First-principles data

## IrNi₅ in P6̄2m, +1.5% biaxial strain in (0001), no Poisson relaxation
DFT-LDA results
net magnetic moment: 0.60 μB per atom

## WIr8 in I4/mmm
PET-OMat-S (machine-learned potential) results
shear modulus (Hill average): 203.2 GPa
Young's modulus (Hill average): 504.5 GPa
elastic constant C11: 618.3 GPa
elastic constant C12: 130.4 GPa
elastic constant C13: 226.4 GPa
elastic constant C33: 527.1 GPa